Formula & Space group & System & Method & Remark & Result \\
\hline
amorphous In-Ga-Zn oxide (In:Ga:Zn = 1:3:2) & - & O atom (bonded to 2 Ga and 1 Zn at 1.84 to 1.94 Å), defect-free, quenched sample 8 & HSE06 on r2SCAN geometries & such values missed their lab check; a learned potential made the glass & ¹⁷O QCC (C_Q) 6.19 MHz \\
cubic ZrN & Fm$\bar{3}$m & interstitial P ($\mathrm{P_{i}}$), lowest-energy site, kick-out configuration with P on the N site, P coordinated by 1 N, host N displaced from lattice sites, P referenced to P2 gas & r²SCAN & not checked against measurements & E$_{sol}$ (no ZPE) 4.74 eV; solution energy E$_{sol}$ including zero-point energy 4.80 eV \\
rhombohedral Bi$_{2}$Se$_{3}$ & R$\bar{3}$m & Mg on the Bi site ($\mathrm{Mg_{Bi}}$) & HSE & - & nearest-neighbour distance d$_{NN}$ of Mg (neighbour: Se), charge -1 2.71 Å; displacement of Mg from the lattice site in charge state -1 0.12 Å \\
gas-phase elimination of N,N'-dimethylacetamidine from Ir(Me-amd)(CO)$_{2}$ + HCl, forming IrCl(CO)$_{2}$ & - & HMe-amd: N,N'-dimethylacetamidine, Me-amd: N,N'-dimethylacetamidinate & PBE0-D3(BJ)//ωB97X-D3(BJ) & the same calculation in ωB97M-V missed its lab check on activation energies; the saddle lies below the separated products & activation enthalpy ΔH‡ at 298 K for the singlet pathway from isolated reactants -6.1 kJ mol⁻¹ \\